First-principles data

With ωB97M-V//r2SCAN+rVV10, we obtain for (ethylcyclopentadienyl)(pyrrolyl)ruthenium adsorbed on amorphous Ta₂O₅ with 4.7 OH/nm² (in-plane cell area 1.27 nm²) (remark: not checked against measurements; one patch of a glass that a learned potential made; the slab has a lower form) an E_ads of the molecule (negative = bound) of -2.09 eV.
With LAK on r2SCAN geometries, we obtain for In2O3 (Ia-3) with Ti on 6.25% of the In sites (1.9×10²¹ cm⁻³) (periodic array of neutral dopants, site beside 6 O, at the undoped r2SCAN lattice, site symmetry 2, no spin-orbit coupling) (remark: the same calculation in HSE06 missed its lab check; another form is close in energy, and other methods may prefer it) a Moss–Burstein shift from rigid-band filling of the pure host to the same electron concentration of 1.680 eV, an optical effective mass of the undoped host in the rigid-band approximation at the same electron concentration of 0.463 mₑ and an unscreened free-carrier plasma energy from rigid filling of the undoped host's conduction bands to the same electron concentration of 2.39 eV.
With PBE0-D3(BJ)//ωB97X-D3(BJ), we obtain for gaseous Pd(hfac)2 (name: bis(hexafluoroacetylacetonato)palladium) (remark: not checked against measurements) an IE_v of 9.34 eV, an adiabatic ionization potential of 9.28 eV, an adiabatic electron affinity of 2.66 eV and an anion vertical electron detachment energy (VEDE) of 3.85 eV.
With DFT-r2SCAN, we obtain for an O atom (bonded to 1 In and 2 Ga; 2.72 Å from the defect) at interstitial H (charge +1; as a hydroxyl; nearest metals In at 2.7 Å, In at 2.7 Å, Ga at 2.9 Å, In at 3.6 Å and Ga at 4.0 Å) in low-density amorphous structure of InGaZnO₄ at 5.53 grams per cubic centimetre (remark: such values missed their lab check; a learned potential made the glass) a ¹⁷O quadrupole coupling constant (C_Q) of -5.00 MHz and a η_Q of 0.87.
With ωB97X-D3(BJ), we obtain for gaseous RuH2(PF3)4 (name: dihydridotetrakis(trifluorophosphine)ruthenium) a zero-point vibrational energy of 1.632 eV.
With DFT-PBEsol, we obtain for PdCu4 [P42/m] (r2SCAN structure) a ballistic conductance per unit area across the (001) plane of 0.824 ×10¹⁵ S/m², a ballistic conductance per unit area across the (100) plane of 0.731 ×10¹⁵ S/m², a ballistic conductance per unit area across the (110) plane of 0.736 ×10¹⁵ S/m², a ballistic conductance per unit area across the (101) plane of 0.755 ×10¹⁵ S/m² and a ballistic conductance per unit area across the (111) plane of 0.735 ×10¹⁵ S/m².
Calculations on a missing O atom paired with Hf-site In in monoclinic HfO₂ (charge +2, spin 1/2, on the O site with 3 Hf at a mean 2.08 Å, about C1 symmetry, nucleus: Hf with 7 O at 2.04 to 2.27 Å, 2.27 Å from the atom with the most spin) with DFT-HSE06 yield a Voronoi atomic spin population ρ of -0.013 electrons, a N_p↑ − N_p↓ in the atom's PAW sphere of -0.001 electrons and a d-orbital spin population in the atom's PAW sphere of -0.012 electrons.
With ωB97M-V//ωB97X-D3(BJ), we obtain for gaseous MoPhCl5 (name: pentachloro(phenyl)molybdenum) (remark: not checked against measurements; far from the other functionals) an adiabatic electron affinity of 4.63 eV and an anion vertical electron detachment energy (VEDE) of 4.88 eV.
Calculations on HfCl4 adsorbed on a full inhibitor layer of acetic acid (bound by AcOH → C2H3O2* + ½ H2; 7.6 per nm²) on bare Ru(0001) (1.57 nm² cell) with rev-vdW-DF2//r2SCAN+rVV10 (remark: not checked against measurements) yield an E_ads of the molecule (negative = bound) of -0.31 eV.
Calculations on dissociative ionization of gaseous SiHFBrI into SiHBrI + F⁺ + 2 e⁻ by electron impact with CCSD(T)//ωB97X-D3(BJ) (remark: not checked against measurements) yield a thermochemical threshold at 0 K of 23.76 eV.
With HSE06 on r2SCAN geometries, we obtain for an O atom (bonded to 4 In; 2.39 Å from the defect) at interstitial H (charge -1; as H on metal; nearest metals Ga at 1.7 Å, In at 1.7 Å, Ga at 2.6 Å, In at 2.9 Å and In at 3.4 Å) in amorphous InGaO_x (In/Ga = 3/1) (remark: such values missed their lab check; a learned potential made the glass; usually not the lowest form at this charge; includes a lasting rearrangement of the glass) a ¹⁷O quadrupole coupling constant (C_Q) of -2.19 MHz.
With scalar-relativistic r2SCAN, we obtain for an isolated pair of neutral Nb and Rh atoms (lowest electronic state found) an ε_HOMO(R = 0.7 Å) of -4.30 eV, an ε_HOMO(R = 0.8 Å) of -4.14 eV, an ε_HOMO(R = 0.9 Å) of -4.01 eV, an ε_HOMO(R = 1 Å) of -4.03 eV, an ε_HOMO(R = 1.1 Å) of -4.04 eV and an ε_HOMO(R = 1.2 Å) of -3.45 eV.
With DFT-r2SCAN, we obtain for oxygen vacancy near the Al₂O₃/Al₀.₂₅Ga₀.₇₅N(0001) interface (Al₂O₃/Al₀.₂₅Ga₀.₇₅N interface #1 (Ga-polar, (0001)), 3.0 Å on the amorphous Al₂O₃ side, bonded to 4 Al, E_F at the valence-band top of Al₀.₂₅Ga₀.₇₅N, O₂ molecules as reference) (remark: one site in one model; not checked against measurements) an E_f (q = +1) of 4.10 eV and an E_f (q = 0) of 6.92 eV.
With harmonic transition-state theory on r2SCAN+rVV10//rev-vdW-DF2, we obtain for the reaction SiClI2* → SiClI* + I* on Si-terminated hexagonal MoSi2(10-11) (remark: the same calculation in rev-vdW-DF2 missed its lab check on barriers; the surface itself rearranges) a log₁₀ of the forward rate constant k_f (s⁻¹) at 200 °C of 11.6, a log₁₀ of the forward rate constant k_f (s⁻¹) at 300 °C of 11.8, a log₁₀ of the forward rate constant k_f (s⁻¹) at 400 °C of 12.0 and a base-10 logarithm of the per-site reverse rate constant in s⁻¹ at 300 °C and unit coverages of 3.1.
With r2SCAN with semicore states, we obtain for an O atom (bonded to 3 In and 1 Zn at 2.01 to 2.32 Å) in amorphous InZnO_x (In/Zn = 1/1) (sample 1, generated by quenching, no defect introduced) (remark: such values missed their lab check; a learned potential made the glass) a ¹⁷O quadrupole coupling constant (C_Q) of 2.75 MHz.
Calculations on gas-phase ligand exchange between MoO₂Cl₂ and SiH₂I₂ to form MoO₂ClI and SiH₂ClI with r2SCAN-D4//ωB97X-D3(BJ) (remark: not checked against measurements) yield a ΔH_rxn at 298 K of -13.0 kJ/mol.